DFT results

DD-PBE0 on HSE06 geometries gives the Ge-Si pair (Ge_Zr–Si_Zr) in monoclinic zirconia (charge +1, spin 1/2, about C1 symmetry, nucleus: Zr with 7 O at 2.00 to 2.44 Å, 2.12 Å from the atom with the most spin) (remark: the isotropic part is numerically unsure by about 3 MHz; the isotropic part lacks core polarization) an isotropic ⁹¹Zr hyperfine coupling a of 11.5 MHz.